First-principles data

* Sr₂LaSb₃O₁₁ (space group Pn-3): r2SCAN calculated band gap 0.09 eV
* lanthanum hafnium fluoride LaHfF₇ (space group P2₁/c): r2SCAN calculated band gap 7.43 eV
* ZnSiSe (space group Pmn21): G0W0 with spin-orbit coupling calculated band gap 2.38 eV
* ZnIn₆Al₂SnN₁₀ (space group P1): r2SCAN calculated band gap 0.79 eV